1. CsBrF6 in #166: EV93 theoretical smallest direct gap 3.991 eV
2. C2H6Cl5TaTe in #36: HSE06+D3 theoretical smallest direct gap 2.807 eV
3. C7H7ClO4 in #2, (010)-plane biaxial strain: +4.5%: HSE06+D3 theoretical smallest direct gap 3.958 eV
4. Hg3Cd5S7Se in P3m1, on the lattice of Hg3Zn5S7Se: B1WC theoretical smallest direct gap 1.364 eV
5. AgGaS2 (silver gallium sulfide) in #156, uniaxially strained by +3% along [11-20]: HSE06 theoretical smallest direct gap 1.815 eV, hole mass (harmonic mean over directions) 0.574 m_e, energy relative to the unstrained cell 1.847 meV/atom, uniaxial stress, positive in tension 1.128 GPa [expt.: unstrained AgGaS2 (I-42d): band gap = 2.56 eV]
6. SnGeSSe in #11, (001)-plane biaxial strain: -2%: B3LYP theoretical smallest direct gap 1.795 eV
7. HfZr2SiO8 in #71: r2SCAN theoretical smallest direct gap 3.059 eV
8. KBiHfTiO6 in #216: DD-r2SCANH theoretical smallest direct gap 2.683 eV
9. MoS2 (molybdenum sulfide) in #187, (0001)-plane biaxial strain: +1.5%: rev-vdW-DF2 theoretical smallest direct gap 1.526 eV
10. RbRhS2 (rubidium rhodium sulfide) in #166: r2SCANh theoretical smallest direct gap 2.219 eV
11. CaZrO3 (calcium zirconium oxide) in #127: N12-SX theoretical smallest direct gap 5.140 eV, median energy of the optical transitions 10.06 eV
12. Ag3P11 (silver phosphide) in #8, (100)-plane biaxial strain: -1%: GLLB-SC theoretical smallest direct gap 1.787 eV
13. Hf4N2O5 in #108: HISS theoretical smallest direct gap 4.922 eV, hole mass (harmonic mean over directions) 1.591 m_e, shear modulus (Hill average) 135.0 GPa, Young's modulus (Hill average) 344.2 GPa, elastic constant C11 498.1 GPa, elastic constant C12 141.6 GPa
14. RbSr2BiO5 (rubidium strontium bismuth oxide) in #71: PBEsol theoretical smallest direct gap 1.346 eV
15. CI3F3Ge in #12: r2SCAN+D3(BJ)-ATM theoretical smallest direct gap 2.535 eV
16. rhombohedral S, (11-20)-plane biaxial strain: -1.5%: HSE06+D3 theoretical smallest direct gap 3.450 eV, median energy of the optical transitions 8.514 eV